DFT results

According to mBJ, Ga₂S₃ (space group No. 109) (+2% uniaxial deformation along [001], cell otherwise fixed) has a hole conductivity effective mass (directional harmonic mean) of 0.934 mₑ. At the r2SCAN level, C₈H₅ClN₄ (space group No. 2) (+1% equibiaxial strain in (001), other strain components zero) (remark: doubtful: a control may not isolate what it is meant to, or may not be quite as described) shows a hole conductivity effective mass (directional harmonic mean) of 2.193 mₑ. According to PBEsol, ScAl₃O₆ (space group No. 148) (remark: doubtful) has a hole conductivity effective mass (directional harmonic mean) of 4.073 mₑ. At the r2SCAN level, calcite-type AlBO₃ shows a hole conductivity effective mass (directional harmonic mean) of 1.275 mₑ. According to r2SCAN, keatite (SiO₂) (space group No. 96) (remark: doubtful) has a hole conductivity effective mass (directional harmonic mean) of 3.158 mₑ. According to r2SCAN, CsHgGaF6 (space group P312) (remark: doubtful: two programs disagree under PBEsol) has a hole conductivity effective mass (directional harmonic mean) of 8.914 mₑ. According to r2SCAN+D4, Mg2HgZn2S5 (space group I-4m2) has a hole conductivity effective mass (directional harmonic mean) of 0.635 mₑ. According to r2SCAN, Sc₄Ca₃O₉ (space group No. 146) (remark: doubtful) has a hole conductivity effective mass (directional harmonic mean) of 1.354 mₑ. According to r2SCAN+rVV10, C₂H₆Br₅SeTa (space group No. 36) ((100) biaxial strain, ε = -0.8%) has a hole conductivity effective mass (directional harmonic mean) of 2.097 mₑ, a strain energy per atom of 0.196 meV/atom and a half-trace of the in-plane stress tensor (compression negative) of -0.192 GPa. According to r2SCAN+rVV10, CdCuNaS₂ (space group No. 156) (4.5 GPa) (remark: doubtful) has a hole conductivity effective mass (directional harmonic mean) of 0.381 mₑ. According to LDA, C₄H₆N₄O₃S₂ (space group No. 2) ((100) biaxial strain, ε = -1%) (remark: doubtful) has a hole conductivity effective mass (directional harmonic mean) of 5.588 mₑ. According to LDA, SnIn₂CaO₆ (space group No. 148) (remark: doubtful) has a hole conductivity effective mass (directional harmonic mean) of 1.803 mₑ. At the r2SCAN+D3(BJ)+SOC level, PtN₂ (space group No. 205) shows a hole conductivity effective mass (directional harmonic mean) of 0.314 mₑ. At the LAK level, HfCe₂O₆ (space group No. 164) (-2% [0001] uniaxial strain) shows a hole conductivity effective mass (directional harmonic mean) of 1.876 mₑ, a strain energy per atom of 2.943 meV/atom and a uniaxial stress (tension positive) of -3.419 GPa. At the MS-PBEl level, RaP₂O₆ (space group No. 162) (remark: doubtful) shows a hole conductivity effective mass (directional harmonic mean) of 2.757 mₑ. According to PBEsol, Zn₃SeTe₂ (space group No. 9) has a hole conductivity effective mass (directional harmonic mean) of 0.219 mₑ.